LiEuS2O8 (#118)
functional: r²SCAN shifted to the HSE06 gap
E_onset (direct absorption, α = 1/μm): 2.81 eV
calculated E_onset − Eg: 0.00 eV
E_onset (direct absorption, α = 10/μm): 2.96 eV
absorption coefficient at 589 nm from direct transitions: 0.00 per μm
ideal solar cell efficiency for a 0.5 μm thick absorber with direct absorption only: 6.9 %

MnTl2F5 (#123)
functional: r²SCAN+U
magnetic moment per atom: 0.00 μB/atom

NiNaPS4 (#140)
functional: r²SCAN
V/N: 22.6 Å³ per atom

Sr4AsBr5 (#12)
functional: r²SCAN+rVV10
minimum strontium–bromine bond distance d_min: 3.04 Å
minimum strontium–arsenic bond distance d_min: 3.06 Å

Mo2MnO8 (#2)
functional: r²SCAN+U+rVV10
dE_g/dP: -43.1 meV/GPa
calculated band gap volume deformation potential: 1.22 eV
calculated direct-gap volume deformation potential aV: 0.97 eV
volume dependence of the magnetic moment, ∂ln m/∂ln V: 0.07
bulk modulus −V(∂P/∂V): 28.3 GPa

ThCe2O6 (#71)
functional: r²SCAN
energy above hull (E_hull): 7 meV per atom
cohesive energy: 7.31 eV/atom
mass density: 8.12 g/cm^3
DFT+SOC formation energy: -3.873 eV/atom

Ag2VO(P2O7) (P21/c)
functional: r²SCAN+U
C11: 130 GPa
C12: 53.9 GPa
C13: 52.5 GPa
C22: 77.4 GPa
C23: 49.5 GPa
C33: 177 GPa

CoCu2Sr2O2S2 (#139)
functional: GW (G₀W₀@r²SCAN)
calculated smallest direct band-gap energy Eg,dir: 2.06 eV
calculated Eg^SOC: 1.85 eV
quasiparticle residue at the top of the valence band: 0.72
Z(CBM): 0.68